First-principles data

monoclinic CaPb$_{2}$SnTe$_{3}$S [Pm] was studied in PBEsol, where its direction-averaged hole mass m$_{h}$ (harmonic mean) equals 0.116 m₀. Within MACE-MPA-0 (machine-learned potential), monoclinic Cs$_{3}$SnSb$_{3}$ (cesium tin antimonide) [Cm] is found to have a G$_{VRH}$ of 7.14 GPa, a Hill Young's modulus E$_{H}$ of 18.33 GPa, a Voigt-Reuss-Hill Poisson ratio ν$_{VRH}$ of 0.284, a longitudinal wave speed c$_{L}$ in a polycrystal of 2.278 km s⁻¹, an isotropic aggregate V$_{S}$ of 1.250 km s⁻¹ and a Debye temperature from elastic constants of 115.9 K. monoclinic ordered In$_{0.25}$Al$_{0.5}$Ga$_{0.25}$P$_{0.75}$As$_{0.25}$ [Pm] was studied in PET-OMat-S (machine-learned potential), where its V/N equals 23 Å^3/atom. rhombohedral Nb$_{3}$Mo$_{3}$SnGe (niobium molybdenum tin germanide) [R3] was studied in r2SCAN, where its E$_{form}$ equals -0.2 eV/atom.